Simulation summary

When YAuAl3 (I4mm) is calculated with r²SCAN, the temperature coefficient of resistance (TCR) at room temperature is 0.37 % per K, the specific electrical resistance at 77 K is 2.9 μΩ-cm, the electrical resistivity ρ at room temperature of a 8 nm wire oriented along the most favourable of the three axes is 44 μΩ-cm, the electronic mean free path λ at room temperature weighted by contribution to the current is 14 nm, the Drude scattering time τ at room temperature is 15 fs and the electronic thermal conductivity κe at room temperature estimated using the Wiedemann-Franz law is 42 W/(m K).
We ran r²SCAN on Au4Al3 (I4/mmm, no. 139) and found that its temperature coefficient of resistance (TCR) at room temperature is 0.35 % per K, its specific electrical resistance at 77 K is 3.9 μΩ-cm, its electrical resistivity ρ at room temperature of a 8 nm wire oriented along the most favourable of the three axes is 35 μΩ-cm, its electronic mean free path λ at room temperature weighted by contribution to the current is 14 nm, its Drude scattering time τ at room temperature is 12 fs and its electronic thermal conductivity κe at room temperature estimated using the Wiedemann-Franz law is 40 W/(m K).
When Ho4PdGa12 (Im-3m, no. 229) is calculated with r²SCAN, the temperature coefficient of resistance (TCR) at room temperature is 0.35 % per K, the specific electrical resistance at 77 K is 4.7 μΩ-cm, the electrical resistivity ρ at room temperature of a 8 nm wire oriented along the most favourable of the three axes is 57 μΩ-cm, the electronic mean free path λ at room temperature weighted by contribution to the current is 11 nm, the Drude scattering time τ at room temperature is 15 fs and the electronic thermal conductivity κe at room temperature estimated using the Wiedemann-Franz law is 28 W/(m K).
When Hf2Ge (I4/mcm) is calculated with r²SCAN, the temperature coefficient of resistance (TCR) at room temperature is 0.36 % per K, the specific electrical resistance at 77 K is 4.0 μΩ-cm, the electrical resistivity ρ at room temperature of a 8 nm wire oriented along the most favourable of the three axes is 20 μΩ-cm, the electronic mean free path λ at room temperature weighted by contribution to the current is 9.6 nm, the Drude scattering time τ at room temperature is 14 fs and the electronic thermal conductivity κe at room temperature estimated using the Wiedemann-Franz law is 31 W/(m K).
When Y3Sc2Cu3 (Immm, no. 71) is calculated with r²SCAN, the temperature coefficient of resistance (TCR) at room temperature is 0.35 % per K, the specific electrical resistance at 77 K is 9.6 μΩ-cm, the electrical resistivity ρ at room temperature of a 8 nm wire oriented along the most favourable of the three axes is 56 μΩ-cm, the electronic mean free path λ at room temperature weighted by contribution to the current is 3.2 nm, the Drude scattering time τ at room temperature is 7.8 fs and the electronic thermal conductivity κe at room temperature estimated using the Wiedemann-Franz law is 14 W/(m K).
When RhPd4Zn5 (P4/mmm, no. 123) is calculated with r²SCAN, the temperature coefficient of resistance (TCR) at room temperature is 0.35 % per K, the specific electrical resistance at 77 K is 1.2 μΩ-cm, the electrical resistivity ρ at room temperature of a 8 nm wire oriented along the most favourable of the three axes is 21 μΩ-cm, the electronic mean free path λ at room temperature weighted by contribution to the current is 26 nm, the Drude scattering time τ at room temperature is 23 fs and the electronic thermal conductivity κe at room temperature estimated using the Wiedemann-Franz law is 110 W/(m K).
When Ca3LaMg8 (R3m, no. 160) is calculated with r²SCAN, the temperature coefficient of resistance (TCR) at room temperature is 0.36 % per K, the specific electrical resistance at 77 K is 5.1 μΩ-cm, the electrical resistivity ρ at room temperature of a 8 nm wire oriented along the most favourable of the three axes is 52 μΩ-cm, the electronic mean free path λ at room temperature weighted by contribution to the current is 7.6 nm, the Drude scattering time τ at room temperature is 16 fs and the electronic thermal conductivity κe at room temperature estimated using the Wiedemann-Franz law is 23 W/(m K).
We ran r²SCAN on magnesium silicide (Pnma, no. 62) and found that its temperature coefficient of resistance (TCR) at room temperature is 0.38 % per K, its specific electrical resistance at 77 K is 8.1 μΩ-cm, its electrical resistivity ρ at room temperature of a 8 nm wire oriented along the most favourable of the three axes is 88 μΩ-cm, its electronic mean free path λ at room temperature weighted by contribution to the current is 11 nm, its Drude scattering time τ at room temperature is 17 fs and its electronic thermal conductivity κe at room temperature estimated using the Wiedemann-Franz law is 12 W/(m K).